{"compound": "Sb₂SSe₂", "space_group": "R3m, No. 160", "method": "PET-OMat-S+D3(BJ) (machine-learned potential)", "remark": "without LO-TO splitting", "maximum zone-center phonon frequency (no LO-TO splitting) [cm-1]": 253}
{"compound": "ZnSnGeO5", "space_group": "C2/c", "method": "r2SCANh", "calculated energy gap [eV]": 3.47}
{"compound": "Co₃Ni₄Al₇", "space_group": "Pm, No. 6", "system": "neutral antisite Co on the Ni sublattice (site 1 of 4), supercell of 28 atoms", "method": "r2SCAN meta-GGA", "remark": "doubtful: the cells may be in different spin or electronic states, so their differences needn't come from the stated change", "density of electronic states g(E) within roughly 0.4 eV on either side of the Fermi level [states/eV per atom]": 0.351}
{"compound": "In3S4", "space_group": "I41/amd", "system": "Bi substituting for In (4-fold site), 1 in 12", "method": "r2SCAN meta-GGA", "density of electronic states g(E) within roughly 0.4 eV on either side of the Fermi level [states/eV per atom]": 0.298}